1. TiN [Fm-3m], I trapped at a vacancy of N, I next to 6 Ti and 12 N: r2SCAN+rVV10 on rescaled r2SCAN geometries (remark: not checked against measurements; the small cell strains the interstitial, raising its energy; the small cell strains the trapped impurity, raising its energy) binding energy of interstitial I to the vacancy (positive if they attract, without zero-point energy) 6.65 eV, binding energy of interstitial I to the vacancy (positive if they attract, with zero-point energy from r2SCAN) 6.65 eV